RbCeZn2Cl8 (#148) | r2SCAN+U | computed band gap 2.1 eV
CsBiPdF6 (#8) | HSE06 | computed band gap 3.4 eV
Ce2AcUS8 (#47) | HSE06 | computed band gap 1.4 eV
AgZn2MnSe4 (I-42m) | HSE06 | computed band gap 0.0 eV